Compound	Case	Method	Remark	Harmonic free energy of adsorption at 10 Pa (200 °C) [eV]	Harmonic free energy of adsorption at 10 Pa (300 °C) [eV]	Harmonic free energy of adsorption at 10 Pa (400 °C) [eV]
atomic F adsorbed on Al-terminated Ni2Al3(10-11)	-	optB88-vdW//rev-vdW-DF2	the same calculation in rev-vdW-DF2 missed its lab check on binding energies	-4.99	-4.78	-4.57
Co(acac)3 adsorbed on Co/Si-terminated CoSi2(110)	acac: acetylacetonate	r2SCAN+rVV10//rev-vdW-DF2	the same calculation in rev-vdW-DF2 missed its lab check on binding energies	-0.74	-0.35	0.04
Cu(hfac)2 adsorbed on Al/Cu-terminated η2-CuAl(001) (axes b < c < a)	hfac: hexafluoroacetylacetonate	optB88-vdW//rev-vdW-DF2	the same calculation in rev-vdW-DF2 missed its lab check on binding energies	-4.21	-3.90	-3.59
N2 adsorbed on Al/Cu-terminated θ-CuAl2(101)	-	optB88-vdW//rev-vdW-DF2	the same calculation in rev-vdW-DF2 missed its lab check on binding energies	0.74	0.90	1.07